Task: estimate the WC result for rutile-type ZrO₂ in P4₂/mnm.
Answer: calculated band gap 3.55 eV
As measured, ZrO2 (phase not stated) has a band gap of 5.8 eV (gate oxide).

Q: What does DFT (PBEsol) give for cubic double perovskite Sr₂IrNiO₆?
A: The calculated band gap is 0.00 eV.

Task: estimate the r2SCAN+D3(BJ) result for Ga2SSe2 in Imm2.
Answer: calculated band gap 1.81 eV

Task: estimate the HSE06 hybrid DFT result for Ta₁₀VCr in C2/m.
Answer: calculated band gap 0.00 eV

Task: estimate the B1WC result for paraelectric BaAl₂O₄.
Answer: calculated band gap 5.51 eV
When BaAl2O4 (P63) is measured, the band gap is 5.8 eV (approximate).

Task: estimate the HSE06 hybrid DFT result for Heusler MnCo₂Si in Fm3̄m (ε_biax = +4.5% in the (110) plane, all other strains zero).
Answer: calculated band gap 0.00 eV
In the lab, unstrained MnCo2Si (full-Heusler, Fm-3m) shows a band gap of 0 eV (metallic, no gap).

Q: What does M06-2X give for Na₂AgScCl₆ in R3̄?
A: The calculated band gap is 7.88 eV.

Task: estimate the HSE06 hybrid DFT result for HfTiCu in I4mm (+3% strain along [100], no Poisson relaxation).
Answer: calculated band gap 0.00 eV

Task: estimate the PBEsol+DMFT result for TiIrCuGa in F-43m.
Answer: calculated band gap 0.00 eV

Task: estimate the optB88-vdW result for In₂BBi₃ in Cm.
Answer: calculated band gap 0.00 eV

Task: estimate the HISS result for NiAuCu₂ in R3m.
Answer: calculated band gap 0.00 eV

Task: estimate the HSE06 hybrid DFT result for ScCuSi in P6₃/mmc (-0.8% (0001) biaxial strain).
Answer: calculated band gap 0.00 eV